With PET-OMat-S (machine-learned potential), we obtain for PbGaFe (F-43m, #216) (remark: not the ground state) a lowest optical phonon frequency at Γ (imaginary shown as negative) of 105.6 cm^-1.
With r2SCAN, we obtain for Ga2O3 (Pbcn) (+1% biaxial strain in the (100) plane) a lattice parameter along the a axis of 7.276 Å, a lattice parameter b of 5.046 Å, a c lattice constant of 5.161 Å, a ρ of 6.569 g/cm³, a mean NN distance of 1.946 Å and a min. O–1NN distance of 1.939 Å. As measured, unstrained Ga2O3 (α, R-3c) has a density of 6.48 g/cm³ (293 K).
Calculations on Si2ClF5 (I4mm) with LDA (remark: doubtful: it relaxed to a cell whose proportions differ from the given one's by over 8%; without LO-TO splitting) yield a top zone-centre optical mode of 870 cm^-1.
Calculations on ZrGeO4 (I-4m2, #119) (cell parameters taken from ZrSnO4) with DD-RSH-CAM yield a calculated VBM–CBM gap of 5.06 eV.
With HSEsol, we obtain for alpha-GeTe (R3m, #160) a calculated VBM–CBM gap of 0.75 eV. Experiment gives it an optical gap of 0.5 eV.
With r²SCAN+rVV10, we obtain for ordered TiGa0.2Al0.8 (P4/mmm, #123) a density of states within about 0.2 eV of the Fermi energy of 0.765 states/eV per atom.
With HSE06+D3, we obtain for BClBrI (P21/m, #11) (external pressure of 1 GPa) (remark: without LO-TO splitting) a top zone-centre optical mode of 907 cm^-1.
With r2SCAN, we obtain for GaPtYSc (Amm2, #38) an electron-phonon resistivity at 300 K of 79.5 μΩ·cm.
With PBEsol, we obtain for NaLiIn2Te4 (I-4) an elastic constant C13 of 21.79 GPa, an elastic constant C33 of 28.12 GPa, an elastic constant C44 of 10.48 GPa, a Hill-averaged Poisson ratio of 0.370, a longitudinal wave velocity of the polycrystalline aggregate of 2.707 km s⁻¹ and a vt (polycrystal) of 1.230 km s⁻¹.
Calculations on LaScAg2F8 (I4/mmm) with PBEsol yield a V/N of 14.1 Å³ per atom.
With r2SCAN, we obtain for CuSbTe (Pmn21) a ρ of 7.170 g/cm³, a mean NN distance of 2.680 Å, a lattice parameter along the a axis of 4.041 Å, a lattice parameter b of 5.367 Å, a c lattice constant of 6.683 Å and an average Cu-site bond length (6 nearest neighbors) of 2.697 Å.
Calculations on PtLi2Sb (F-43m, #216) with r2SCAN yield a density of states within about 0.2 eV of the Fermi energy of 0.291 states/eV per atom, a mean Fermi speed of 8.567 10⁵ m/s, a free-carrier plasma energy averaged over all directions of 6.199 eV and a ⟨ρλ⟩ (orientational average) of 11.60 10⁻¹⁶ Ω m².